Computed values

crystal & symmetry & case & theory & remark & result \\
\hline
Ni₅Sn & Cmmm, No. 65 & - & PBEsol & - & electronic DOS in a window of about ±0.4 eV centered on the Fermi energy 1.452 states/eV per atom \\
Pd₈SnGe & C2/m, No. 12 & - & PBEsol & - & electronic DOS in a window of about ±0.4 eV centered on the Fermi energy 0.503 states/eV per atom; Hill shear modulus 42.55 GPa; E_Hill 117.5 GPa; highest Γ-point phonon frequency of the simulation cell 262.1 cm^-1; ΔH_mix relative to Pd₄Sn (Cmmm) and Pd₄Ge (Cmmm) 22.24 meV per atom; Poisson's ratio (Voigt–Reuss–Hill average) 0.381 \\
Zr₂TeSe & Imma, No. 74 & - & r²SCAN+D3(BJ)-ATM & - & electronic DOS in a window of about ±0.4 eV centered on the Fermi energy 0.564 states/eV per atom; ΔH_mix relative to ZrTe (P4/nmm) and ZrSe (P4/nmm) 25.04 meV per atom \\
Zr4Ti4SiGe3 & I4mm & - & r²SCAN+D3(BJ) & - & electronic DOS in a window of about ±0.4 eV centered on the Fermi energy 0.762 states/eV per atom; ΔH_mix relative to ZrTiSi (P4/nmm) and ZrTiGe (P4/nmm) -0.093 meV per atom \\
Mo₄S₇Te & R3m, No. 160 & - & HSE06 & - & electronic DOS in a window of about ±0.4 eV centered on the Fermi energy 0.497 states/eV per atom \\
Ca₂PtGaO₆ & R3̄, No. 148 & - & r²SCAN-L & - & electronic DOS in a window of about ±0.4 eV centered on the Fermi energy 0.485 states/eV per atom \\
CaYRh₄ & F4̄3m, No. 216 & - & TM & - & electronic DOS in a window of about ±0.4 eV centered on the Fermi energy 0.844 states/eV per atom \\
VTaGe₄ & P1̄, No. 2 & - & LDA & - & electronic DOS in a window of about ±0.4 eV centered on the Fermi energy 0.396 states/eV per atom \\
Sc₃Te₂S₂ & C2/m, No. 12 & - & LDA & - & electronic DOS in a window of about ±0.4 eV centered on the Fermi energy 0.329 states/eV per atom \\
Ni₃AgAu₂In₆ & R3̄, No. 148 & +3% (0001) biaxial strain & r2SCAN & - & electronic DOS in a window of about ±0.4 eV centered on the Fermi energy 0.454 states/eV per atom; ΔE vs. the undeformed cell 16.06 meV per atom; average in-plane stress (tensile positive) 4.144 GPa \\
Ti₂WMoS₂Se₆ & Pmm2, No. 25 & -1% (010) biaxial strain & r²SCAN+D3(BJ) & - & electronic DOS in a window of about ±0.4 eV centered on the Fermi energy 0.477 states/eV per atom; ΔE vs. the undeformed cell 2.640 meV per atom; average in-plane stress (tensile positive) -2.136 GPa \\
SbTeSe₄ & P2/m, No. 10 & - & r2SCAN & - & electronic DOS in a window of about ±0.4 eV centered on the Fermi energy 0.355 states/eV per atom; highest Γ-point phonon frequency of the simulation cell 198.7 cm^-1 \\
ZrCo₂Ge & Immm, No. 71 & - & PBEsol & - & electronic DOS in a window of about ±0.4 eV centered on the Fermi energy 0.487 states/eV per atom; spin polarisation near the Fermi level -2.64 %; highest Γ-point phonon frequency of the simulation cell 250.7 cm^-1; max. atomic spin moment m_s 1.040 Bohr magnetons \\
BeZnPb₂As₄ & I4̄, No. 82 & - & r2SCAN & - & electronic DOS in a window of about ±0.4 eV centered on the Fermi energy 0.072 states/eV per atom; highest Γ-point phonon frequency of the simulation cell 495.6 cm^-1 \\
Ru₄Cu₃NiP₄ & P4̄3m, No. 215 & - & r2SCAN & doubtful & electronic DOS in a window of about ±0.4 eV centered on the Fermi energy 0.393 states/eV per atom \\
Zr₃Co₄Ge₄ & Immm, No. 71 & biaxially strained by -2.4% in the (001) plane, cell otherwise fixed & r2SCAN & - & electronic DOS in a window of about ±0.4 eV centered on the Fermi energy 0.629 states/eV per atom; ΔE vs. the undeformed cell 23.41 meV per atom; average in-plane stress (tensile positive) -11.32 GPa \\